## Cs<sub>3</sub>VBr<sub>2</sub>Cl<sub>3</sub> [Cmcm]
r²SCAN+U results
mean atomic volume: 35.2 Å³/atom

## Sr<sub>3</sub>SiO<sub>5</sub> [I4/mcm]
r²SCAN results
mass density: 4.83 g/cm3
decomposition energy (negative if stable): 11 meV per atom
cohesive energy of the solid: 5.91 eV atom⁻¹

## SiH<sub>2</sub>Br<sub>2</sub> [Aea2]
r²SCAN+D4 results
formation energy per atom: -0.46 eV atom⁻¹

## CsMn2N2 [I4/mmm]
r²SCAN results
formation energy per atom: -0.45 eV atom⁻¹

## Tl<sub>2</sub>HgTe<sub>4</sub> [Fddd]
r²SCAN+rVV10 results
total magnetic moment per atom: 0.00 Bohr magnetons per atom

## LiCoPO<sub>4</sub> [I-42d]
r²SCAN+U results
formation energy per atom: -2.20 eV atom⁻¹

## LiCd<sub>2</sub>AlS<sub>4</sub> [Pm]
HSEsol results
computed smallest valence-to-conduction band separation at the same k-point: 2.63 eV
mass density: 3.61 g/cm3
decomposition energy (negative if stable): 56 meV per atom

## Rb2SiTeO6 [P-31c]
r²SCAN+rVV10 results
mean atomic volume: 14.5 Å³/atom

## BeHCl [P21/c]
r²SCAN+rVV10 results
mass density: 1.76 g/cm3
decomposition energy (negative if stable): 7 meV per atom
cohesive energy of the solid: 3.41 eV atom⁻¹

## CaCu5-type LaNi<sub>5</sub> [P6/mmm]
r²SCAN results
mass density: 8.56 g/cm3
decomposition energy (negative if stable): -33 meV per atom
cohesive energy of the solid: 4.77 eV atom⁻¹
DOS at the Fermi level: 0.70 per eV per atom
expt.: density = 8.3 g/cm³ (298 K, as-cast)

## KNiCl3 [Pm-3m]
r²SCAN+rVV10 results
formation energy per atom: -1.57 eV atom⁻¹

## NaFeS<sub>2</sub> [P2<sub>1</sub>/c], transition: Néel
r²SCAN fit to orders, Monte Carlo results
Néel temperature T<sub>N</sub> from a fit to the energies of magnetic orderings: 1031 K

## trirutile-type Bi<sub>2</sub>MgO<sub>6</sub>
r²SCAN results
total magnetic moment per atom: 0.00 Bohr magnetons per atom

## Gd2AlGe2 [Immm]
r²SCAN results
computed bandgap: 0.00 eV

## Ti<sub>3</sub>W<sub>2</sub>O<sub>11</sub>Cl<sub>2</sub> [P1]
r²SCAN+rVV10 results
formation energy per atom: -2.68 eV atom⁻¹

## VWO<sub>4</sub> [Cmmm]
HSE results
E<sub>g</sub>^HSE06: 1.10 eV

## VFe<sub>2</sub> [I4/mmm]
r²SCAN results
mass density: 7.33 g/cm3
decomposition energy (negative if stable): -27 meV per atom
cohesive energy of the solid: 4.79 eV atom⁻¹
DOS at the Fermi level: 0.41 per eV per atom

## TlScSe<sub>2</sub> [R-3m]
r²SCAN+rVV10 results
mass density: 6.58 g/cm3
decomposition energy (negative if stable): -45 meV per atom

## O1-CoO2 [P-3m1]
r²SCAN+rVV10 results
mass density: 5.22 g/cm3
decomposition energy (negative if stable): 120 meV per atom
cohesive energy of the solid: 4.61 eV atom⁻¹

## LaCuO<sub>3</sub> [R-3c]
r²SCAN results
stabilization energy of the best altermagnetic state over the best non-altermagnetic state: 89.8 meV per magnetic atom
maximum altermagnetic spin splitting: 0.12 eV

## CsMnTe<sub>2</sub> [I-4m2]
r²SCAN+rVV10 results
transport spin polarization for the optimal current direction: 0.0 %
maximum altermagnetic spin splitting: 0.00 eV
average AM spin splitting: 0.000 eV

## Ni<sub>3</sub>TeO<sub>6</sub> [P-1]
r²SCAN+U results
total magnetic moment per atom: 0.00 Bohr magnetons per atom

## NaLaCu<sub>2</sub>P<sub>2</sub> [P6<sub>3</sub>/mmc]
r²SCAN results
mass density: 5.08 g/cm3
decomposition energy (negative if stable): 14 meV per atom
cohesive energy of the solid: 4.08 eV atom⁻¹
DOS at the Fermi level: 0.14 per eV per atom

## MgNiSn [F-43m]
r²SCAN results
mean atomic volume: 18.6 Å³/atom